DFT results

- the gas-phase dissociative ionization e⁻ + Mg(EtCp) → Mg + EtCp⁺ + 2 e⁻: B2GP-PLYP-D3(BJ)//ωB97X-D3(BJ) (remark: not checked against measurements; a ground state's spin is unsure) 0 K thermochemical limit for the reaction 9.70 eV
- tetragonal rutile SnO₂, Hᵢ center, charge state +1, free-carrier scattering neglected, defect concentration 1 × 10²⁰ cm⁻³, directionally averaged: HSE06 (partly with r2SCAN force constants) + T-matrix and Boltzmann transport (remark: the same calculation in r2SCAN missed its lab check on dopants that give free carriers; the defect's scattering is probably a little low) LTC at room temperature with the defect modelled as massless and altering only the interatomic force constants 42.7 W/m·K
- (0001) GaN capped with Al₂SiO₅, N atom (bonded to 4 Ga at 1.95 to 1.96 Å; 6.1 Å into the GaN from the interface at the N face (000-1) of GaN) in a stack: HSE06 hybrid DFT (remark: one small model of the interface) ground-state N partial charge from intrinsic atomic orbitals -0.85 e
- gaseous RuCl2Br2⁻, quartet, anion of: dibromodichlororuthenium: B2GP-PLYP-D3(BJ)//ωB97X-D3(BJ) relative electronic energy of the sextet (quartet = 0) 0.10 eV, relative electronic energy of the doublet state (quartet = 0) 0.33 eV